Computed values

[HSE06-D3(BJ)//r2SCAN+rVV10] H-terminated Si(110), neutral N atom on Si's site, 1.25 nm² surface cell (remark: r2SCAN+rVV10 missed its lab check): segregation energy from the sixth atomic layer to the top atomic layer, with that site's H gone to the gas as ½ H2 (negative if favourable) = -2.07 eV